Q: What does revTPSS give for PdCd3 (Pm-3m) (-3% uniaxial strain along [001])?
A: The N(E) within ~0.2 eV of E_F is 0.300 states/eV per atom and the average electron speed at the Fermi level is 11.76 10⁵ m/s.